Simulation summary

Compound & Case & Method & Remark & Result \\
\hline
In-Ga-Zn oxide (amorphous, 2:2:1 metal atomic ratio) & O atom (bonded to 1 In, 2 Ga and 1 Zn at 1.94 to 2.36 Å), melt-quench model no. 4, without defects & HSE06 on r2SCAN geometries & such values missed their lab check; a learned potential made the glass & ¹⁷O quadrupole coupling C_Q (eQV_zz/h) 3.64 MHz \\
amorphous InGaZnO4 of low density (5.53 g/cm³) & O atom (bonded to 1 In and 2 Ga; 3.98 Å from the defect) at an O vacancy (charge +2; the missing O was bonded to 2 In and 1 Ga; nearest metals In at 2.2 Å, Ga at 2.3 Å, In at 2.4 Å, In at 3.3 Å and Ga at 3.6 Å) & LAK on r2SCAN geometries & such values missed their lab check; a learned potential made the glass & ¹⁷O quadrupole coupling C_Q (eQV_zz/h) -4.33 MHz \\
amorphous Ga2O3 & O atom (bonded to 3 Ga; 3.19 Å from the defect) at an O vacancy (charge +2; the missing O was bonded to 3 Ga; nearest metals Ga at 1.7 Å, Ga at 2.0 Å, Ga at 2.0 Å, Ga at 3.0 Å and Ga at 3.5 Å) & HSE06 on r2SCAN geometries & such values missed their lab check; a learned potential made the glass; includes a lasting rearrangement of the glass & ¹⁷O quadrupole coupling C_Q (eQV_zz/h) 5.78 MHz \\
amorphous indium zinc oxide with an atomic In:Zn ratio of 1:3 & O atom (bonded to 2 In and 2 Zn; 2.99 Å from the defect) at interstitial H (charge -1; as H on metal; nearest metals Zn at 1.7 Å, Zn at 1.7 Å, Zn at 2.6 Å, Zn at 2.6 Å and Zn at 2.7 Å) & LAK on r2SCAN geometries & such values missed their lab check; a learned potential made the glass; usually not the lowest form at this charge & ¹⁷O quadrupole coupling C_Q (eQV_zz/h) -2.72 MHz \\
In-Ga-Zn oxide (amorphous, 4:2:3 metal atomic ratio) & O atom (bonded to 2 In and 1 Ga; 2.53 Å from the defect) at interstitial H (charge -1; as H on metal; nearest metals In at 1.8 Å, In at 2.2 Å, Zn at 2.4 Å, In at 2.5 Å and In at 3.1 Å) & LAK on r2SCAN geometries & such values missed their lab check; a learned potential made the glass; usually not the lowest form at this charge & ¹⁷O quadrupole coupling C_Q (eQV_zz/h) 4.86 MHz \\
amorphous indium zinc oxide with an atomic In:Zn ratio of 1:2 & O atom (bonded to 1 In and 3 Zn; 3.22 Å from the defect) at an O vacancy holding one H (charge +1; as H on metal; the missing O was bonded to 1 In and 2 Zn; nearest metals Zn at 1.9 Å, In at 2.0 Å, Zn at 2.0 Å, In at 3.2 Å and Zn at 3.3 Å) & HSE06 on r2SCAN geometries & such values missed their lab check; a learned potential made the glass & ¹⁷O quadrupole coupling C_Q (eQV_zz/h) -1.88 MHz \\
In-Ga-Zn oxide (amorphous, 3:1:2 metal atomic ratio) & O atom (bonded to 3 Ga and 1 Zn; to 1 In and 2 Ga without the defect; 2.58 Å from the defect) at an O vacancy holding two H (charge 0; as two H on metals; the missing O was bonded to 1 In, 1 Ga and 2 Zn; nearest metals Zn at 1.9 Å, Ga at 1.9 Å, Zn at 2.2 Å, In at 2.8 Å and Ga at 3.4 Å) & r2SCAN & such values missed their lab check; a learned potential made the glass & ¹⁷O quadrupole coupling C_Q (eQV_zz/h) 3.65 MHz; quadrupolar asymmetry 0.80 \\
In-Ga-Zn oxide (amorphous, 1:2:1 metal atomic ratio) & O atom (bonded to 2 In and 1 Ga; to 3 In and 1 Ga without the defect; 2.20 Å from the defect) at an O vacancy (charge +2; the missing O was bonded to 3 In; nearest metals In at 2.3 Å, In at 2.5 Å, In at 2.7 Å, Ga at 3.3 Å and Ga at 3.9 Å) & HSE06 on r2SCAN geometries & such values missed their lab check; a learned potential made the glass & ¹⁷O quadrupole coupling C_Q (eQV_zz/h) 5.87 MHz \\
amorphous gallium zinc oxide with an atomic Ga:Zn ratio of 1:2 & O atom (bonded to 1 Ga and 2 Zn; to 1 Ga and 3 Zn without the defect; 3.86 Å from the defect) at interstitial H (charge -1; as a hydroxyl; nearest metals Zn at 2.5 Å, Zn at 2.7 Å, Zn at 2.8 Å, Ga at 2.9 Å and Ga at 3.0 Å) & LAK on r2SCAN geometries & such values missed their lab check; a learned potential made the glass; it may ionize in a larger cell; metals trap two of the electrons, and in HSE06 such forms are almost never as stable as charge +1 & ¹⁷O quadrupole coupling C_Q (eQV_zz/h) 4.31 MHz \\
In-Ga-Zn oxide (amorphous, 3:1:1 metal atomic ratio) & O atom (bonded to 2 Ga and 1 Zn at 1.83 to 1.97 Å), melt-quench model no. 4, without defects & r2SCAN & such values missed their lab check; a learned potential made the glass & ¹⁷O quadrupole coupling C_Q (eQV_zz/h) 4.61 MHz; quadrupolar asymmetry 0.25 \\
amorphous In-Ga-Zn oxide (In:Ga:Zn = 2:1:1) & O atom (bonded to 1 In, 2 Ga and 1 Zn; 2.52 Å from the defect) at an O vacancy holding one H (charge +1; as H on metal; the missing O was bonded to 2 Ga and 1 Zn; nearest metals Ga at 1.8 Å, Zn at 1.9 Å, Ga at 2.6 Å, Ga at 2.7 Å and Ga at 3.7 Å) & LAK on r2SCAN geometries & such values missed their lab check; a learned potential made the glass & ¹⁷O quadrupole coupling C_Q (eQV_zz/h) 3.81 MHz \\
amorphous indium gallium oxide with an atomic In:Ga ratio of 1:1 & O atom (bonded to 3 In; to 3 In and 1 Ga without the defect; 3.36 Å from the defect) at an O vacancy (charge 0; the missing O was bonded to 1 In and 2 Ga; nearest metals Ga at 1.7 Å, Ga at 1.7 Å, In at 2.5 Å, In at 2.9 Å and Ga at 3.2 Å) & LAK on r2SCAN geometries & such values missed their lab check; a learned potential made the glass & ¹⁷O quadrupole coupling C_Q (eQV_zz/h) 4.92 MHz \\